Simulation summary

* reaction RhCp(CO)2* → Rh(cyclo[CCHCHCHCH])(CO)2* + H* on Rh(211) precovered with 7.9 O per nm², slab cell with a surface area of 1.78 nm²: optB88-vdW//rev-vdW-DF2 (remark: the same calculation in rev-vdW-DF2 missed its lab check on clean surfaces' barriers; the layer rearranges into a higher form than its reference, and a lower one may exist) saddle-point energy with respect to the gaseous reactant -1.24 eV
* MoOCl$_4$* dissociation to MoCl$_4$* + O* on Al/Mo(110) with 14.3 Al atoms/nm², slab cell with a surface area of 1.12 nm²: r²SCAN+rVV10//rev-vdW-DF2 (remark: the same calculation in rev-vdW-DF2 missed its lab check on clean surfaces' barriers; the saddle has no imaginary mode on a rigid slab) saddle-point energy with respect to the gaseous reactant -4.44 eV, coverage-induced shift of the transition-state energy from its clean-surface value, both relative to the gas phase 2.17 eV
* step 1,3-cyclohexadiene* → cyclo[CH$_2$CHCHCHCHCH]* + H* on Ru(0001) bearing a precoverage of 5.9 Cl atoms per nm², 1.02 nm² cell, chd: 1,3-cyclohexadiene: r²SCAN+rVV10//rev-vdW-DF2 (remark: the same calculation in rev-vdW-DF2 missed its lab check on clean surfaces' barriers; any barrier to entering the layer is left out) saddle-point energy with respect to the gaseous reactant -1.26 eV
* reaction Al(CH3)2Cl* → Al(CH3)Cl* + CH3* on Al-terminated RuAl(100) precovered with 2.5 Me-amd per nm², 1.61 nm² cell, Me-amd: N,N'-dimethylacetamidinate: RPBE//rev-vdW-DF2 (remark: the layer rearranges into a higher form than its reference, and a lower one may exist; any barrier to entering the layer is left out) saddle-point energy with respect to the gaseous reactant 1.41 eV